DFT results

| compound | space group | system | theory | remark | result |
|---|---|---|---|---|---|
| amorphous ZrO2 | - | one Kr atom, at one cell's lowest site, centred 2.26 Å from the nearest atom of the undisturbed glass, closest contact Kr to O 2.53 Å | r²SCAN+rVV10 | not checked against measurements; a learned potential made the glass; bonds of the glass change | solution energy (relative to the free gas, negative if bound) 1.94 eV; solution-energy zero-point correction ΔE_ZPE 0.03 eV |
| amorphous Si3N4 film surface with NH2 and NH site densities of 4.3 and 4.3 nm⁻², respectively | - | reaction [C11H19O2]* + HfCp(NMe2)3 → NMe2* + [C11H19O2]Hf(C5H5)(NMe2)2 (HfCp(NMe2)3 = (cyclopentadienyl)tris(dimethylamido)hafnium) at a full inhibitor layer of 2,2,6,6-tetramethyl-3,5-heptanedione (enol) (bound by Hthd + NH2* → C11H19O2* + NH3; 1.7 per nm²), supercell area 1.16 nm², p_gas = 10 Pa | transition-state theory on r²SCAN+rVV10 | not checked against measurements; from a constrained structure, not a true saddle; its edge-sharing tetrahedra may be unusually reactive; one patch of a glass that a learned potential made; the slab has a lower form; with estimated vibrations | log10 of the forward prefactor in s⁻¹ at 250 °C, with the adsorbed state as the initial state 11.0; log10 of the rate constant from the adsorbed state in s⁻¹ at 250 °C -61.8 |
| aqueous oxidation of the Si-Si bond of SiH3-SiH3 (a cluster model of silicon) by peracetic acid | - | single-step oxidation in 1 M etchant, 3 extra water molecules treated explicitly | B3LYP-D4/C-PCM | this method missed its lab check | free-energy increase ΔG at 25 °C between the two states identified by ωB97M-V as setting the barrier 107.1 kJ mol⁻¹ |
| Br-covered Al(111) at a coverage of 10.9 Br atoms/nm², starting from the clean surface | - | reaction HBr(g) → Br(surface) + 1/2 H2(g), in-plane supercell area: 0.83 nm2 | RPBE//r²SCAN+rVV10 | r2SCAN+rVV10 missed its lab check; a rebuilt layer, which a real surface needn't reach | average reaction energy from zero to this coverage -0.92 eV |
| yttrium-doped Hf0.5Zr0.5O2 in the polar Pca2_1 phase, Y on 12.5% of cation sites with compensating V_O on 3.12% of O sites | - | film orientation (111), -2% biaxial strain, Hf14Zr14Y4O62 simulation cell, one quasi-random structure | DFT-LDA | not checked against measurements | calculated band gap (counting any defect levels) 3.78 eV |
| CH3CH2CH2CH3 adsorbate on the Ni/Si-terminated NiSi(111) facet | - | - | optB88-vdW//rev-vdW-DF2 | the same calculation in rev-vdW-DF2 missed its lab check on binding energies | harmonic free energy of adsorption at 10 Pa and 200 °C 0.59 eV; harmonic free energy of adsorption at 10 Pa and 300 °C 0.81 eV; harmonic free energy of adsorption at 10 Pa and 400 °C 1.03 eV |
| asymmetric Σ9 [1-10] (771)//(-5-57) tilt boundary in face-centered cubic silver | - | - | LAK + Landauer transport | the same calculation in r2SCAN missed its lab check; a lower structure may exist | resistance–area product (RA) 0.198 fΩ m²; mean electron reflectance with the (771) grain as the incident side 16.7 %; mean electron reflectance with the (-5-57) grain as the incident side 13.2 %; ballistic Landauer conductance per unit area 0.7538 ×10¹⁵ S/m² |
| low-density amorphous InGaZnO4 (5.53 g/cm³) | - | Zn atom (bonded to 4 O at 1.94 to 2.07 Å), defect-free, melt-quenched sample 5 | r²SCAN | such values missed their lab check; a learned potential made the glass | C_Q(⁶⁷Zn) 19.5 MHz; EFG asymmetry parameter η 0.76 |
| c-Si | - | As–C defect pair (As_Si–C_i), charge 0, spin 1/2, about Cs symmetry, nucleus: Si with 4 Si at 2.35 to 2.36 Å, 3.32 Å from the atom with the most spin, mean of 2 alike | r²SCAN on HSE06 geometries | sensitive to the k-mesh | N↑ − N↓ in the atom's Voronoi cell 0.034 electrons |
| bare tungsten(110) | - | reaction Hf(NMe2)4 → C8H23HfN4* + H* (by C-H scission; Hf(NMe2)4 = tetrakis(dimethylamido)hafnium) at a full inhibitor layer of 2,2,6,6-tetramethyl-3,5-heptanedione (enol) (bound by Hthd → C11H19O2* + ½ H2; 1.3 per nm²), less one molecule per cell,, 1.48 nm² periodic slab model | rev-vdW-DF2//r²SCAN+rVV10 | not checked against measurements | transition-state energy referenced to the reactants at infinite separation -2.34 eV; activation energy Ea referenced to the adsorbed state 0.38 eV; ETS(inhibited) − ETS(uninhibited), each at its best site 0.70 eV; final-state energy with products adsorbed, relative to reactants at infinite separation -3.37 eV |
| gaseous Si(iBu)F2 | - | name: difluoro(isobutyl)silicon | ωB97X-D3(BJ) | - | net atomic charge of silicon in the Hirshfeld scheme 0.41 e; Hirshfeld charge on the isobutyl ligand 0.00 e; q_Hirshfeld per F atom -0.20 e; Hirshfeld spin density on Si 0.71; Hirshfeld spin population on the isobutyl ligand 0.17; Hirshfeld spin population per F atom 0.06 |
| O_i point defect near the interface of a-HfO2 on a-InGaZnO4 | - | 0.5 Å into the amorphous HfO2 from interface 1, bonded to 1 Hf + 1 O + 1 Zn at charge 0, bonded to 1 Hf + 1 In + 1 Zn at charge -2 | HISS | one site in one model; includes a wider rearrangement of the stack; not converged with the cell's size; its depth differs with its charge; the same calculation in HSE06 missed its lab check | (0/-2) charge transition level above the VBM of amorphous InGaZnO4 2.42 eV |
| TiBr on the Al-terminated (110) surface of Al3Ti | - | - | RPBE//rev-vdW-DF2 | the same calculation in rev-vdW-DF2 missed its lab check; the program warned about an electronic state | formation energy w.r.t. Ti(s) + HBr(g) + H2(g) -1.57 eV |
| a-Ga-Zn-O (cation ratio Ga:Zn = 2:1) | - | O atom (bonded to 2 Ga and 1 Zn; 2.78 Å from the defect) at interstitial H (charge +1; as a hydroxyl; nearest metals Zn at 2.3 Å, Ga at 2.4 Å, Zn at 2.6 Å, Zn at 2.8 Å and Ga at 3.1 Å) | HSE06 on r²SCAN geometries | such values missed their lab check; a learned potential made the glass | NQCC C_Q for ¹⁷O 5.35 MHz |
| gallium-doped 4H-SiC (P6_3mc) with [Ga_C] = 7.6×10²⁰ cm⁻³ (1.56% of that sublattice) | - | r2SCAN cell dimensions of the dopant-free crystal, periodic neutral dopants, h site 4-fold coordinated by Si, local point group 3m, spin-orbit effects excluded | HSE06 on r²SCAN geometries | not checked against measurements; another form is close in energy, and other methods may prefer it | EV(doped) − EV(undoped) with the host cores aligned -0.126 eV; band-unfolding weight of the VBM state 79 %; projection of the VBM state onto Ga 1.2 %; spin splitting at the top of the valence band (E_minority − E_majority) 0.021 eV; ΔE_CBM (doped minus undoped, host cores aligned) 0.001 eV; remaining spectral weight at the bottom of the conduction band 97 % |
| MoOBr3* dissociation to MoBr3* + O* on O/Mo(110) with an initial coverage of 8.0 O atoms/nm² | - | periodic surface cell of 1.12 square nanometres | optB88-vdW//rev-vdW-DF2 | the same calculation in rev-vdW-DF2 missed its lab check on clean surfaces' barriers; the layer rearranges into a higher form than its reference, and a lower one may exist; the barrier may be far too high, as the top wasn't joined to the reactant; no saddle, as the path falls straight to the products | E_max(proposed path) − E(adsorbed reactant) 0.56 eV |
| amorphous indium gallium zinc oxide with an atomic ratio of In:Ga:Zn = 1:3:6 | - | O atom (bonded to 1 In and 2 Zn; 3.30 Å from the defect) at an O vacancy (charge 0; the missing O was bonded to 1 In, 2 Ga and 1 Zn; nearest metals Ga at 1.6 Å, Ga at 1.7 Å, Zn at 1.8 Å, In at 2.8 Å and Ga at 3.2 Å) | r²SCAN | such values missed their lab check; a learned potential made the glass; the sign means little, as η is near 1 | NQCC C_Q for ¹⁷O -3.80 MHz; EFG asymmetry parameter η 0.94 |
| H_i at the Si3N4/GaN interface for both polarities of GaN | - | 5.4 Å into the GaN from interface 2, the N face, (000-1), of GaN against Si3N4, bonded to 1 Ga + 1 N at charge +1, bonded to 3 Ga at charge -1 | TASK | one site in one model; the H stays a proton, with its electrons on the stack's own atoms; the same calculation in HSE06 missed its lab check | effective U for charge state 0 -2.06 eV |
| rutile SnO2 | - | Si substitutional on Sn (Si_Sn) | HSE | a charge may not be stable; the carriers may be the host's own | maximum stable charge state, q_max 2 e |
| polar orthorhombic (Pca21) ZrO2 with Nd on 12.5% of the cation sites and compensating vacancies on 3.12% of the O sites | - | stress-free, one quasi-random Zr28Nd4O62 cell, single domain, axis 1 the long one and 3 along the polarization as counted from fluorite | r²SCAN+rVV10 | not checked against measurements; the polar phase is strongly distorted | d33 piezoelectric coefficient 0.4 pm/V; d31 piezoelectric coefficient 1.2 pm/V; d32 piezoelectric coefficient -2.0 pm/V; d15 piezoelectric coefficient 4.2 pm/V; d24 piezoelectric coefficient 13.0 pm/V; d33,f piezo coefficient of a clamped thin film (c-axis direction) 0.03 pm/V |
| gas-phase NbO2Cl fragmenting into NbOCl and atomic oxygen | - | - | ωB97M-V//ωB97X-D3(BJ) | not checked against measurements | ΔE_diss(0 K) 6.60 eV |
| the gas-phase dissociative ionization e⁻ + Al(vinyl)3 → Al(vinyl)2⁺ + C2H3 + 2 e⁻ | - | - | ωB97M-V//ωB97X-D3(BJ) | not checked against measurements | 0 K thermochemical limit for the reaction 10.15 eV |
| bare InP (110) substrate | - | N atom (in C2H6N; bonded to 2 C, and to In of the surface) of the adsorbed product of the step SiMe3(NMe2) → SiMe3* + NMe2*, adsorbate coverage of 0.68 per nm² | r²SCAN+rVV10 | the product may have lower forms | shortest N–C bond length 1.44 angstrom; length of the longest nitrogen–carbon bond 1.45 angstrom; N–In(surf) bond length 2.08 angstrom; height above the topmost non-hydrogen atom of the adsorbate-free surface 1.8 angstrom |
| Al(iPr-amd)Cl adsorbed on Al-terminated θ-CuAl2(001) | - | iPr-amd: N,N'-diisopropylacetamidinate | RPBE//rev-vdW-DF2 | the same calculation in rev-vdW-DF2 missed its lab check | formation energy (reference states: Al(s), CH4(g), NH3(g), HCl(g), H2(g)) 6.85 eV |
| Ta(NH3)Br* → Ta(NH2)Br* + H* on the N-terminated ε-TaN(10-11) surface | - | - | RPBE//rev-vdW-DF2 | this method puts whole depositions too far uphill | reaction energy for separately adsorbed reactants and products -1.38 eV |
| Dy-substituted m-phase ZrO2 (P21/c) with a Dy cation fraction of 6.25% and a compensating O-vacancy fraction of 1.56% | - | fully relaxed Zr30Dy2O63 supercell, one special quasi-random structure | r²SCAN+rVV10 | - | mean static dielectric constant at fixed strain 19.3; minimum principal value of the static relative permittivity tensor at fixed strain 16.3; intermediate principal static κ at fixed strain 20.1; largest principal static relative permittivity ε^S 21.7 |
| dried non-crystalline SiO2 with strained, surface-exposed Si and free OH at an areal density of 1.4 nm⁻² | - | N atom (bonded to N and C, and to Si of the surface) of intact adsorbed benzotriazole, adsorbate coverage of 0.69 per nm² | PBEsol ΔSCF on r²SCAN+rVV10 geometries | its lab check passed, but had no case like this; one small patch, and a learned potential made the glass; the surface is metastable, as it has a lower form | N 1s core-level binding energy (CLBE, from the surface's pre-adsorption vacuum level, aligned to one measured peak) 407.59 eV |
| HfO2 | Pca2_1 | O self-interstitial (O_i), charge -1, spin 1/2, about C1 symmetry, nucleus: O with 3 Hf at 2.05 to 2.14 Å, 2.48 Å from the atom with the most spin | HSE | this charge is never the stable one; the electron may be partly the host's own | ¹⁷O Fermi contact term -6.18 MHz; oxygen-17 anisotropic hyperfine constant b, defined by A∥ = a + 2b -5.18 MHz; ¹⁷O CQ 2.03 MHz; EFG asymmetry parameter η 0.27; N↑ − N↓ in the atom's Voronoi cell 0.028 electrons; s contribution to the site's PAW-sphere spin magnetisation 0.001 electrons |
| Al(CH3)2 + ScCl3 → Al(CH3)2Cl + ScCl2 reaction with all species adsorbed on Al/Sc-terminated Al3Sc(111) | - | - | harmonic transition-state theory on optB88-vdW//rev-vdW-DF2 | the same calculation in rev-vdW-DF2 missed its lab check on barriers; the saddle is only one stage's, and another may be higher; DFT didn't follow the whole path | log10 of the forward rate coefficient in s⁻¹ per surface site at 200 °C, for unit coverages of the reactants 1.2; log10 of the forward rate coefficient in s⁻¹ per surface site at 300 °C, for unit coverages of the reactants 3.1; log10 of the forward rate coefficient in s⁻¹ per surface site at 400 °C, for unit coverages of the reactants 4.5; 300 °C reverse rate constant per site at unit coverages, log10(k/s⁻¹) 9.9 |
| gas-phase reaction AlH2F → AlH2 + F | - | - | CCSD(T)//PBE0-D3(BJ) | not checked against measurements | DH_298 (bond dissociation enthalpy) 663.0 kJ mol⁻¹ |
| Si(001) 2×1 surface with the first layer replaced by Ge, without co-adsorbates | - | reaction SiCl2* → SiCl* + Cl* (decomposition of an adsorbed fragment; the group's Cl moves to a surface Ge atom that is two bonds from its site) bridging the two atoms of one dimer (Ge and Ge), 2.36 nm² simulation cell | RPBE//r²SCAN+rVV10 | r2SCAN+rVV10 missed its lab check on barriers | barrier height 0.78 eV; reverse reaction barrier 0.37 eV |
| entrance-channel complex for gas-phase formation of Ru(SiH2Cl)Cl(CO)3 from RuCl2(CO)3 and SiH2 by insertion | - | singlet state | PBE0-D3(BJ)//ωB97X-D3(BJ) | not checked against measurements | enthalpy at 298 K with respect to the infinitely separated reactants -230.4 kJ mol⁻¹ |